DFT results

CHF$_3$ adsorbed on Cl-terminated Si(100)-(2×1) with one Cl per dimer atom (molecular adsorption, coverage 0.85 nm⁻²) was studied in RPBE-D3//r2SCAN+rVV10 (remark: not checked against measurements), where its E$_{ads}$ (negative for stable adsorption) equals -0.13 eV.
Within HSE06-D3//r2SCAN+rVV10, HCN adsorbed on hydroxylated α-cristobalite SiO$_2$(101) with 4.9 single Si–OH groups per nm² (molecular adsorption, coverage 0.61 nm⁻²) (remark: the same calculation in r2SCAN+rVV10 missed its lab check) is found to have an E$_{ads}$ (negative for stable adsorption) of -0.63 eV.